YMn₂Sn₂ (space group I4/mmm, no. 139)
functional: r²SCAN
remark: not the ground state
density: 6.425 g/cm³
mean distance to the nearest neighbour: 2.839 Å
lattice constant a: 4.312 Å
lattice constant c: 12.13 Å
mean distance from the Mn site to its 4 nearest neighbours: 2.711 Å